Computed values

DFT (PBEsol) predicts that In3P2Sb (11-20) (P3m1) (8.6 Å film) has an E_vac − E_CBM of 3.94 eV.

DFT (PBEsol) predicts that rock salt SrTe (110) (Fm-3m) (18.7 Å film) has an average distance from each atom to its closest neighbor of 3.256 Å, a distance between the top and bottom atomic planes of the slab of 16.51 Å and a shortest interatomic distance d_min of 3.184 Å.

PBE+U gives a (10-10)-oriented surface of cobalt fluoride (CoF3) (R-3c) (7.4 Å film) (remark: not the ground state) a max. atomic spin moment ms of 3.226 μ_B.

AM05 gives baddeleyite-type TaNO (remark: doubtful: it includes the strain energy of another functional's geometry) an enthalpy of formation of -2.11 eV/atom.

MACE-MPA-0 (machine-learned potential) predicts that a (001)-oriented surface of iron titanium sulfide (FeTi2S4) (C2/m) (15.0 Å film) has a surface energy σ of 1.28 J/m^2.

DFT (PBE) predicts that the (100) surface of Ta3B2 (P4/mbm) (6.2 Å film) has an average distance from each atom to its closest neighbor of 2.141 Å, a distance between the top and bottom atomic planes of the slab of 4.952 Å and a shortest interatomic distance d_min of 1.781 Å.

optB88-vdW predicts that a sheet of BiSbSeTe2 (R3m) (1 layer) has an enthalpy of formation of -0.17 eV/atom.

PW91 gives B1 ZnO (001) (6.4 Å film) (remark: doubtful: it includes the strain energy of another functional's geometry) a surface energy σ of 0.53 J/m^2.

TPSS gives ordered Cd0.75Mg0.25Se (R-3m) a D(E) averaged from about 0.4 eV below to about 0.4 eV above EF of 0.183 states/eV per atom.

DFT (PBE) gives Al6AsP2Sb3 (P31m) a bulk modulus B of 59 GPa.

DFT (PBE) predicts that the (001) surface of B20 NiSi (P213) (4.5 Å film) (remark: doubtful: the average over energy may be far from the value at the Fermi level itself, and can even change the other way) has a D(E) averaged from about 0.2 eV below to about 0.2 eV above EF of 0.333 states/eV per atom.

optB88-vdW gives Ge2Sb2Te5 (010) (Cm) (6.0 Å film) (remark: doubtful: it includes the strain energy of another functional's geometry) a surface energy σ of 0.26 J/m^2.

DFT (PBE) gives neutral Hf_Nb in hafnium tantalum niobium carbide (Hf2TaNbC4) (P2/m) (32-atom cell, from the pure elements) a defect formation enthalpy ΔHf of -0.78 eV.

PET-OMat-S (machine-learned potential) predicts that Sn3PbSe2S2 (P4/mmm) has a volume per atom of 27.0 Å3/atom.

SevenNet-0+D3(BJ) (machine-learned potential) gives MgCdIn4O8 (F-43m) a VRH shear modulus G of 41.89 GPa, a VRH Young's modulus of 113.6 GPa, a highest phonon frequency at q = 0 for the cell used in the calculation of 602.2 1/cm, a mixing energy relative to CdIn2O4 and MgIn2O4 in the Fd-3m structure of 11.18 meV per atom, a Poisson's ratio from the Hill-averaged bulk and shear moduli of 0.356 and a polycrystalline longitudinal elastic wave velocity vl of 5.455 km/s.

LAK predicts that Ca6SiGeN2 (Fm-3m) has an enthalpy of formation of -0.71 eV/atom.

AM05 predicts that neutral V_Si in sinoite (Si2N2O) (30-atom cell) has a net spin magnetic moment per cell of 4 μ_B and a max. atomic spin moment ms of 0.780 μ_B.

PBE+D3 predicts that double perovskite Cs2AgInF6 (110) (12.7 Å film) has an E_vac − E_CBM of 3.53 eV.

DFT (PBEsol) predicts that the (010) surface of SnSi2 (Imm2) (18.4 Å film, hydrogen-capped) has a γ (relative to bulk and molecular H2) of 0.323 J/m^2.

DFT (PBE) predicts that intermetallic CoAgAl2 (110) (P4/mmm) (8.2 Å film) (remark: doubtful) has a spin polarisation near the Fermi level of -11.22 %.

PBE+D3 predicts that Ga4P2AsSb (R3m) has a calculated band gap of 0.00 eV.

DFT (PBEsol) predicts that GeZrO4 (100) (Cmmm) (6.6 Å film) has an E_vac − E_CBM of 6.32 eV.

DFT (PBEsol) predicts that sodium lithium antimonide (Na2LiSb) (P63mc) has an electron effective mass of 0.10 m_e.

DFT (PBEsol) predicts that neutral V_C (5-fold site) in titanium carbide (Ti4C3) (C2/m) (under +3% of biaxial strain in the (10-10) plane, 28-atom cell, Ti-rich) has a defect formation enthalpy ΔHf of 0.71 eV.

HSE06@PBE gives chalcopyrite AgGaS2 (110) (I-42d) (10.0 Å film) an ionisation energy of 6.77 eV.

PET-MAD-S 1.6+D3(BJ) (machine-learned potential) gives a (001)-oriented surface of titanium platinum silicide (TiPtSi) (Pnma) (11.0 Å film) a surface energy σ of 2.84 J/m^2.

DFT (PBE) gives As_Se in a sheet of GeSSe (1 in 12) (remark: doubtful) a net spin magnetic moment per cell of 0.499 μ_B and a max. atomic spin moment ms of 0.040 μ_B.

revPBE gives a (11-20)-oriented surface of lanthanum lutetium oxide (LaLuO3) (P3m1) (7.5 Å film) (remark: doubtful: it includes the strain energy of another functional's geometry) a surface energy σ of 0.97 J/m^2.

MACE-MPA-0 (machine-learned potential) gives intermetallic Mo4Re (100) (C2/m) (6.4 Å film) a surface energy σ of 3.00 J/m^2.

PBE+rVV10L predicts that intermetallic AuCuSn8 (010) (C222) (5.9 Å film) has a calculated band gap of 0.00 eV.

DFT-LDA gives the (110) surface of PtNiSi (F-43m) (7.7 Å film) (remark: doubtful: it includes the strain energy of another functional's geometry) a surface energy σ of 2.07 J/m^2.

r²SCAN+rVV10 predicts that a 2D sheet of alpha-MoTe2 (2 layers) has an ionisation energy of 5.01 eV. In the lab, MoTe2 (P63/mmc) shows an ionisation energy of 4.9 eV ((0001) face, photoemission).